{"compound": "TiPtNiZn", "space_group": "I4̄m2, No. 119", "system": "neutral titanium antisite on the zinc site, 32-atom cell", "method": "r2SCAN+SOC", "remark": "doubtful: the average over energy may be far from the value at the Fermi level itself, and can even change the other way", "density of states within about 0.4 eV of the Fermi level [states/eV per atom]": 0.585}
{"compound": "Nb₂Pt₃S₆Se₄", "space_group": "P3m1, No. 156", "system": "neutral missing sulfur atom (site 3 of 6), 45-atom cell", "method": "r2SCAN+D3(BJ)", "density of states within about 0.4 eV of the Fermi level [states/eV per atom]": 0.352}
{"compound": "CoPdSi", "space_group": "P4/nmm, No. 129", "system": "germanium-for-silicon substitution, 1 in 8", "method": "r2SCAN+rVV10", "density of states within about 0.4 eV of the Fermi level [states/eV per atom]": 0.810}
{"compound": "TaW5Mo", "space_group": "Fmm2", "system": "V substituting for W (site 1 of 5), 10% V", "method": "r2SCAN+SOC", "density of states within about 0.4 eV of the Fermi level [states/eV per atom]": 0.450}